DFT results

a-In-Ga-O (cation ratio In:Ga = 3:1), O atom (bonded to 3 In and 1 Ga at 1.84 to 2.28 Å), pristine structure from quench run 3 by r²SCAN (remark: such values missed their lab check; a learned potential made the glass) => nuclear quadrupole coupling constant C_Q of ¹⁷O -2.99 MHz, quadrupolar asymmetry parameter ηQ 0.45